Calculations on Mn5Co3 intermetallic (Im-3m) with r2SCAN+rVV10 yield a magnetization M of 1.74 μ_B/atom.
Calculations on body-centered tetragonal elemental tin (I4/mmm) with r2SCAN yield a magnetization M of 0.00 μ_B/atom.